Simulation summary

formula	space group	system	method	remark	result
CuZnCr₄Se₈	F4̄3m	calculated at 600 K	r2SCAN	-	frequency at which the normalised accumulated lattice thermal conductivity for 100 nm crystallites reaches 50% 58 cm-1; frequency at which the normalised accumulated lattice thermal conductivity for 100 nm crystallites reaches 90% 125 cm-1
Co(BF₄)F	C2/c	-	r2SCAN+U	-	vibrational free energy F_vib at T = 50 K 75 meV per atom; vibrational free energy F_vib at T = 100 K 73 meV per atom; vibrational free energy F_vib at T = 200 K 61 meV per atom; vibrational free energy F_vib at T = 298 K 41 meV per atom; vibrational free energy F_vib at T = 600 K -52 meV per atom; vibrational free energy F_vib at T = 1000 K -229 meV per atom
Ba₂Ca₂BiPO	I4mm	n-type carriers	r2SCAN + spin-orbit coupling	The undoped crystal's own electrons and holes change the coefficient by 10 μV/K or more up to 10¹⁸ per cm³ at 300 K, up to 10¹⁹ at 600 K and up to 10¹⁹ at 900 K, and the second set's often at heavier doping and lower temperature too. Those values hang on the gap, and on giving electrons and holes the same relaxation time. r2SCAN usually makes a gap too narrow. HSE06 gives these bands a gap of 0.37 eV	Seebeck coefficient at 600 K and a carrier concentration of 1e+18 cm⁻³ -63 μV K⁻¹; Seebeck coefficient at 600 K and a carrier concentration of 1e+19 cm⁻³ -200 μV K⁻¹; Seebeck coefficient at 600 K and a carrier concentration of 1e+20 cm⁻³ -97 μV K⁻¹
Mn2Co21B6	Fm-3m	-	r2SCAN	-	mean coefficient of linear thermal expansion at 1000 K 14.0 10⁻⁶/K; mean coefficient of linear thermal expansion at 1300 K 14.0 10⁻⁶/K